When a (0001) slab of Zr12PtC8Bi8 (R-3m, rhombohedral) is calculated with r2SCAN, the ΔE_F* (r2SCAN) is -0.09 eV.